Q: What does r2SCAN give for Ba(IO₃)₂ (Cc, monoclinic)?
A: The clamped-ion permittivity ε∞ computed with the r2SCAN functional is 3.27.

Task: estimate the r2SCAN result for CH2B3N3 (Pmm2).
Answer: clamped-ion permittivity ε∞ computed with the r2SCAN functional 3.55

Q: What does r2SCAN give for Ca₄SbBr₅ (I4₁/amd, tetragonal)?
A: The clamped-ion permittivity ε∞ computed with the r2SCAN functional is 3.98.

Q: What does r2SCAN give for N-phase NaNbO₃?
A: The clamped-ion permittivity ε∞ computed with the r2SCAN functional is 4.77.